Computed values

When the reaction AsH3(g) + CH3* → AsH2* + CH4(g) (exchange with a surface group; the molecule's H atom bonds to the surface group's C atom, and the rest of the molecule stays on the surface) at a surface Ga atom on otherwise clean GaP(001)-2×4 with mixed dimers (a neighbouring P bears H, 2.36 nm² cell) is calculated with r²SCAN+rVV10, the net Bader charge of the reacting Ga atom at the saddle point is 0.58 e, the net Bader charge of the reacting C atom at the saddle point is -0.41 e, the net Bader charge of the reacting As atom at the saddle point is 0.30 e and the net Bader charge of the reacting H atom at the saddle point is 0.16 e.
We ran harmonic transition-state theory on rev-vdW-DF2 on the formation of Ni* and cyclo[CCHCHCHCH]* from Ni(cyclo[CCHCHCHCH])* on the NiAl(100) surface terminated by Al atoms (remark: this method missed its lab check on barriers; the saddle has no imaginary mode on a rigid slab) and found that its log10(k_f/s⁻¹) at 200 °C is 8.2, its log10(k_f/s⁻¹) at 300 °C is 9.1, its log10(k_f/s⁻¹) at 400 °C is 9.8 and its base-10 logarithm of the per-site reverse rate constant in s⁻¹ at 300 °C and unit coverages is 9.6.
When CH3OH adsorbed on the Ir(111) surface precovered with 2.9 × 10^14 PF3/cm² (A = 1.03 nm²) is calculated with RPBE//rev-vdW-DF2 (remark: the same calculation in rev-vdW-DF2 missed its lab check on clean surfaces), the surface binding energy of the adsorbate, E_b (negative if bound) is -0.02 eV and the shift in adsorption energy vs. the clean surface (positive if weaker) is 0.02 eV.
We ran r²SCAN on an O atom (bonded to 2 In and 1 Ga; 3.96 Å from the defect) at interstitial H (charge -1; as a hydroxyl; nearest metals Ga at 2.4 Å, Ga at 2.5 Å, In at 2.6 Å, Ga at 2.8 Å and In at 3.2 Å) in amorphous phase of In-Ga-Zn-O with 2:3:1 cation stoichiometry (remark: not checked against measurements; a learned potential made the glass; the structure isn't a minimum in HSE06; metals trap two of the electrons, and in HSE06 such forms are almost never as stable as charge +1; without the cell's charged background, about 0.2 eV higher per unit of positive charge; with the core hole its sign may differ) and found that its initial-state O 1s core-level shift (CLS) from the mean O binding energy in the defect-free film is -0.82 eV and its initial-state O 1s core-level binding energy shift relative to the same atom in the defect-free structure is -0.65 eV.
When Nb on In's site in zinc-blende InP (space group F-43m) (net spin 0 μB at charge +2 and 1 μB at charge +1) is calculated with r²SCAN (remark: this method missed its lab check), the charge-state transition level (2+/+) referenced to the VBM is 0.16 eV and the charge-state transition level (2+/+) under the CBM is 0.87 eV.
When Br loss from TiBr4* to form TiBr3* and Br* on the Si-terminated (111) facet of C54-type TiSi2 already bearing 17.6 H adatoms per nm² (A = 1.36 nm²) is calculated with RPBE//rev-vdW-DF2 (remark: the layer has a lower arrangement that the search missed; the surface itself rearranges; the search may have missed a lower arrangement of the layer; may include a further rebuilding of the surface), the transition-state energy relative to the gas-phase reactant is 1.54 eV.
When the reaction BH3* → BH2* + H* on Ru(0001) precovered with 1.3 hfac per nm² (1.59 nm² cell, hfac: hexafluoroacetylacetonate) is calculated with RPBE//rev-vdW-DF2 (remark: the clean surface's cell may differ in width), the ΔE_TS relative to the clean surface (gas-phase reference for both) is -0.02 eV.
We ran RPBE on r²SCAN geometries on V migration by the interstitial mechanism in Mo2N (space group I41/amd) (remark: not checked against measurements; the host's order may not be its lowest; the perfect host can distort, which makes this less sure) and found that its transition-state solution energy of V, highest saddle, vs. elemental bulk V is 4.49 eV.